CH3CHCHC(CH3)O adsorbed on Al/Ni-terminated NiAl(110); optB88-vdW//rev-vdW-DF2 (remark: the same calculation in rev-vdW-DF2 missed its lab check); adsorption energy (negative if bound) -1.33 eV; formation energy (against CH4(g), H2O(g) and H2(g)) 3.97 eV
amorphous In-Ga-Zn-O (In:Ga:Zn = 2:1:2), O atom (bonded to 1 In and 2 Zn; 3.97 Å from the defect) at an O vacancy holding one H (charge +1; as H on metal; the missing O was bonded to 1 In, 1 Ga and 1 Zn; nearest metals Ga at 1.6 Å, Zn at 2.0 Å, In at 2.4 Å, Zn at 3.5 Å and Zn at 3.7 Å); r²SCAN (remark: such values missed their lab check; a learned potential made the glass); quadrupole coupling C_Q of ¹⁷O 4.06 MHz; field-gradient asymmetry η 0.67
beta-Si3N4, V_N, on N bonded to 3 Si at 1.73 Å on average, magnetization 1 μB per cell at charge +2 and 0 μB per cell at charge +1; HSE06 (remark: one charge is never the lowest (negative U); from an extrapolated curve; such values missed their lab check); relaxation energy (charge +2, from the geometry of charge +1) 1.26 eV; Huang Rhys factor (charge +2, from the geometry of charge +1) 34
clean NiSi(010) surface (indexed in Pnma with b as the shortest axis), C atom (in CH3Zn; bonded to 3 H and Zn, and to Ni of the surface) of reacted ZnMe2 (split into CH3Zn (on Ni and Si) and CH3 (on Si)), areal coverage of 0.89 per square nanometer; r2SCAN ΔSCF on r2SCAN+rVV10 geometries (remark: its lab check passed, but had no case like this; the thin slab distorts; the surface is metastable, as it has a lower form; other products may be lower); core-level C 1s binding energy (from the Fermi level, calibrated to one measured line) 283.26 eV
Pt2Si (No. 139), (100)-oriented surface, 15.8 Å thick slab, relaxed (1×1) surface cell, cleaved between planes 1.97 Å apart, both surfaces terminated by Pt and Si, Pt atom 2.06 Å below the topmost atom; r²SCAN; outward displacement from the bulk site -0.01 Å; lateral displacement from the bulk site 0.02 Å; Bader charge -0.76 e; shortest Pt-Si distance 2.461 Å
interstitial O2 in amorphous In-Ga-O (In:Ga = 3:1), at a site beside a void where it rests at charge 0 as a triplet O2 molecule, with O bonded to In at 2.64 Å, and O bonded to In at 2.51 Å, In at 2.51 Å; r²SCAN (remark: a learned potential made the glass; not checked against measurements, and a related check on crystals missed; one site in one model; includes a lasting rearrangement of the glass); effective correlation energy U 0.72 eV
a 4-atom Ru cluster on bare MgO(100), lowest form found, unreacted with the surface; PBEsol (remark: the same calculation in r2SCAN+rVV10 missed its lab check); binding energy per atom against isolated adatoms (positive if bound) 2.66 eV; energy to detach one atom as an isolated adatom 4.21 eV; energy per atom relative to the bulk metal 3.43 eV; binding energy per atom against free atoms (positive if bound) 4.34 eV; energy to split into adsorbed clusters of 2 and 2 atoms 4.40 eV
gas-phase reaction MoOF4 + Si(OH)(OSiH3)3 → MoO(OH)F3 + SiF(OSiH3)3, second reactant: a molecular model of a lone silanol; surface modeled: silica; ωB97X-D3(BJ); activation entropy at 298 K and 1 bar (from separated reactants, singlet path) -223.1 J/(mol K); zero-point contribution to the activation enthalpy (from separated reactants, singlet path) 6.8 kJ/mol